{"compound": "Pt2SbTe", "space_group": "R3m", "method": "r²SCAN+rVV10", "volume [Å³/atom]": 22.4}
{"compound": "Ag5LuRa2S6", "space_group": "#12", "method": "DFT (r2SCAN)", "volume [Å³/atom]": 23.7}
{"compound": "Ru3BaGe6", "space_group": "#63", "method": "DFT (r2SCAN)", "volume [Å³/atom]": 19.8}
{"compound": "Sr4O4Se3", "space_group": "#6", "method": "DFT (r2SCAN)", "volume [Å³/atom]": 22.1}
{"compound": "Y3ScAs4", "space_group": "P2/c", "method": "DFT (r2SCAN)", "volume [Å³/atom]": 23.7}
{"compound": "K2Cm2Ti3O10", "space_group": "#139", "method": "DFT (r2SCAN)", "volume [Å³/atom]": 12.9}
{"compound": "C7H8O4", "space_group": "#14", "method": "r²SCAN+rVV10", "volume [Å³/atom]": 8.7}
{"compound": "Ga4CuIr2Sr", "space_group": "#166", "method": "DFT (r2SCAN)", "volume [Å³/atom]": 17.9}